Simulation summary

monoclinic HfO2 (P21/c), Fe on Hf's site, charge -2, spin 2, about C1 symmetry, nucleus: O with 2 Hf at 1.98 to 2.05 Å and 1 Fe at 2.09 Å, 2.09 Å from the atom with the most spin by HSE → ¹⁷O Fermi contact term -10.0 MHz, ¹⁷O dipolar hyperfine coupling T (A∥ = a_iso + 2T) -1.50 MHz, nuclear quadrupole coupling constant of ¹⁷O -0.93 MHz, electric field gradient asymmetry parameter 0.70, net spin within the atom's Voronoi cell 0.038 electrons, PAW-sphere s spin population of the atom 0.004 electrons
α-quartz silica, Ir_Si, charge +2, spin 1/2, about C2 symmetry, nucleus: O with 2 Si at 1.59 to 1.64 Å, 3.47 Å from the atom with the most spin, mean of 2 alike by HSE → ¹⁷O Fermi contact term -0.77 MHz, ¹⁷O dipolar hyperfine coupling T (A∥ = a_iso + 2T) -0.86 MHz, nuclear quadrupole coupling constant of ¹⁷O -5.25 MHz, electric field gradient asymmetry parameter 0.36, net spin within the atom's Voronoi cell 0.004 electrons, l = 1 component of the spin population in the atom's PAW sphere 0.003 electrons
corundum (alumina), Mg_Al, charge +1, spin 1, about C1 symmetry, nucleus: O with 3 Al at 1.84 to 1.92 Å and 1 Mg at 1.96 Å, 4.25 Å from the atom with the most spin by r2SCAN on HSE06 geometries (remark: in a test radical the isotropic part was over 25% off the all-electron value) → ¹⁷O Fermi contact term -7.52 MHz, ¹⁷O dipolar hyperfine coupling T (A∥ = a_iso + 2T) -8.72 MHz
IGZO (P2/m, #10), (V_Ga–Sn_Ga) defect complex, Ga and Zn ordered in rows, charge -1, spin 1/2, about C1 symmetry, nucleus: O with 1 Ga at 1.88 Å and 1 Zn at 1.99 Å, with the most spin by DD-PBE0 on HSE06 geometries (remark: this charge is never the stable one) → ¹⁷O Fermi contact term -45.4 MHz, ¹⁷O dipolar hyperfine coupling T (A∥ = a_iso + 2T) -123 MHz, nuclear quadrupole coupling constant of ¹⁷O -13.5 MHz, net spin within the atom's Voronoi cell 0.819 electrons
zinc oxide, (V_Zn–Cu_Zn) defect complex, charge +1, spin 2, about C1 symmetry, nucleus: O with 3 Zn at 1.90 to 1.91 Å, 3.77 Å from the atom with the most spin by HSE (remark: the ground state is unsure; sensitive to the k-mesh) → ¹⁷O Fermi contact term -2.85 MHz, ¹⁷O dipolar hyperfine coupling T (A∥ = a_iso + 2T) -2.78 MHz, nuclear quadrupole coupling constant of ¹⁷O 2.20 MHz, electric field gradient asymmetry parameter 0.05, net spin within the atom's Voronoi cell 0.069 electrons, PAW-sphere s spin population of the atom 0.002 electrons
beta-gallium oxide (C2/m, #12), Co_Ga, charge +1, spin 1/2, on the Ga site with 6 O at a mean 2.00 Å, about Cs symmetry, nucleus: O with 1 Co at 1.90 Å and 3 Ga at 1.90 to 2.13 Å, 1.9 Å from the atom with the most spin by DD-PBE0 on HSE06 geometries → ¹⁷O Fermi contact term 1.32 MHz, ¹⁷O dipolar hyperfine coupling T (A∥ = a_iso + 2T) 8.17 MHz, nuclear quadrupole coupling constant of ¹⁷O -4.49 MHz, net spin within the atom's Voronoi cell -0.036 electrons
ordered Hf0.5Zr0.5O2 (Pc, #7), La_Zr, polar orthorhombic phase, Hf and Zr in alternate (001) planes, charge +2, spin 3/2, about C1 symmetry, nucleus: O with 2 Zr at 2.16 to 2.20 Å, 1 Hf at 2.25 Å and 1 O at 2.30 Å, with the most spin by HSE (remark: a lower, rearranged state exists; the ground state is unsure; the defect's images may have set the spin's place) → ¹⁷O Fermi contact term -19.1 MHz, ¹⁷O dipolar hyperfine coupling T (A∥ = a_iso + 2T) -31.8 MHz, nuclear quadrupole coupling constant of ¹⁷O -9.46 MHz, electric field gradient asymmetry parameter 0.07, net spin within the atom's Voronoi cell 0.620 electrons, PAW-sphere s spin population of the atom 0.011 electrons
monoclinic zirconia, Al_Zr, charge 0, spin 1/2, about C1 symmetry, nucleus: O with 3 Zr at 2.03 to 2.18 Å, 2.98 Å from the atom with the most spin by DD-PBE0 on HSE06 geometries (remark: a lower, rearranged state exists) → ¹⁷O Fermi contact term -3.08 MHz, ¹⁷O dipolar hyperfine coupling T (A∥ = a_iso + 2T) -3.81 MHz, nuclear quadrupole coupling constant of ¹⁷O -0.92 MHz, net spin within the atom's Voronoi cell 0.021 electrons
rutile SnO2 (P42/mnm), N on O's site, charge +2, spin 1/2, about C1 symmetry, nucleus: O with 3 Sn at 2.07 to 2.09 Å, 2.55 Å from the atom with the most spin by HSE (remark: this charge is never the stable one) → ¹⁷O Fermi contact term -4.67 MHz, ¹⁷O dipolar hyperfine coupling T (A∥ = a_iso + 2T) -9.26 MHz, nuclear quadrupole coupling constant of ¹⁷O 6.74 MHz, electric field gradient asymmetry parameter 0.25, net spin within the atom's Voronoi cell 0.048 electrons, PAW-sphere s spin population of the atom 0.001 electrons